Calculated properties

formula & symmetry & method & shear modulus [GPa] & Young's modulus [GPa] & Poisson ratio & density [g/cm³] & hydrostatic bulk modulus [GPa] & universal anisotropy index \\
\hline
ZrTiPdIn & P4mm & r²SCAN & 37.4 & 101 & 0.35 & 7.99 & 114 & 3.1 \\